DFT results

With r2SCAN+rVV10, we obtain for orthorhombic RbBr3 (rubidium bromide) [No. 63] a magnetic moment per atom of 0.00 μ_B/atom. With r2SCAN+rVV10, we obtain for KLiMnTe2 [I-4m2] a magnetic moment per atom of 0.00 μ_B/atom. Calculations on tetragonal Ta4AsTe4 [No. 124] with r2SCAN+rVV10 yield a magnetic moment per atom of 0.00 μ_B/atom. With r2SCAN+rVV10, we obtain for SiB3N3H4 [C2] a magnetic moment per atom of 0.00 μ_B/atom. Calculations on trigonal LiTi2H5 (lithium titanium hydride) [No. 156] with PBE yield a magnetic moment per atom of 0.00 μ_B/atom. Calculations on cubic SnCaO3 with r²SCAN yield a magnetic moment per atom of 0.00 μ_B/atom. Calculations on BiTe [P-3m1] with r²SCAN yield a magnetic moment per atom of 0.00 μ_B/atom. Calculations on SnSO4 [Pnma] with HSE06 yield a magnetic moment per atom of 0.00 μ_B/atom. With HSE06, we obtain for RbSr2Ta3O10 [P4/mmm] a magnetic moment per atom of 0.00 μ_B/atom. Calculations on cubic ordered TlI0.5Br0.5 [No. 225] with rev-vdW-DF2 yield a magnetic moment per atom of 0.00 μ_B/atom. Calculations on BaTeO3 [R3m] with PBE yield a magnetic moment per atom of 0.00 μ_B/atom. With r²SCAN, we obtain for rhombohedral TaH2 (tantalum hydride) [No. 160] a magnetic moment per atom of 0.00 μ_B/atom.